Calculated properties

Co2Ga2Ge in P-3m1, (0001) surface, no spin by r2SCAN+rVV10 -> surface energy 1.89 J m⁻²
RaCu in P63/mmc by r2SCAN+rVV10 -> theoretical density 6.53 g/cm^3, E_hull (compound itself excluded from the hull) 52 meV per atom, cohesion energy 2.85 eV atom⁻¹, DOS at EF 0.44 per eV per atom